DFT results

## CdRuTe4 (space group P2/m)
DFT (r2SCAN) results
enthalpy of formation: -0.17 eV/atom

## scheelite-type lanthanum arsenate
hybrid DFT (HSE06) results
computed band gap: 6.26 eV

## SnMgP2 (space group I-42d)
r²SCAN+rVV10 results
V/N: 24.8 Å³ per atom

## InTe5 (space group Cm), (111) surface plane
r²SCAN+rVV10 results
remark: perhaps lowered by a distortion
surface energy σ: 0.29 J m⁻²

## rock-salt PbTe (space group Fm-3m), start: r²SCAN
GW (G₀W₀@r²SCAN) results
computed band gap: 1.26 eV
lab value: band gap 0.31 eV (cubic, 298 K)

## Ga2InN3 (space group Cmc21)
r²SCAN, with the LDA for the positron results
lifetime of delocalized positrons in the perfect lattice: 158 ps

## cubic pyrochlore scandium pyrogermanate
DFT (r2SCAN) results
G: 137 GPa
Young's modulus: 344 GPa

## Zr8ScBi15O40 (space group P1)
r²SCAN, without spin-orbit coupling, averaged at 300 K, over all directions results
direction-averaged hole mass: 1.41 mₑ

## Y2O4 (space group C2/m)
DFT (r2SCAN) results
self-trapped hole level depth: 2.07 eV
self-trapping energy for holes: 0.81 eV

## Zr2CO (space group R-3m), (10-14) surface plane
DFT (r2SCAN) results
surface energy σ: 1.69 J m⁻²

## Fe9Ga7O24 (space group P1)
r²SCAN+U results
enthalpy of formation: -1.89 eV/atom

## inverse spinel zinc orthostannate (space group Imma)
the study of doping limits (r²SCAN, against HSE06's band edges) results
CBM energy minus n-type Fermi-level pinning energy: -0.626 eV
Fermi-level limit for hole doping, measured upward from the top of the valence band: 1.30 eV

## Cu3Se2S (space group Imm2)
r²SCAN+rVV10 results
remark: with most of the surface rearranged
particle elongation (Gibbs–Wulff construction): 1.05
flatness of the Wulff construction: 1.01
surface area fraction of the dominant form on the equilibrium crystal shape: 21 %
mean surface energy of the equilibrium morphology: 0.617 J m⁻²
energy of formation of a 5 nm nanocrystal: -0.117 eV/atom
Wadell sphericity of the Wulff polyhedron: 0.96

## Mg3K2SiP4 (space group C222)
hybrid DFT (HSE06) results
enthalpy of formation: -0.63 eV/atom

## BaSr2Au8Sn3 (space group Pnnm)
DFT (r2SCAN) results
G: 23 GPa
Young's modulus: 62 GPa

## SbS2 (space group C2/m), (311) surface
r²SCAN+rVV10 results
surface energy σ: 0.36 J m⁻²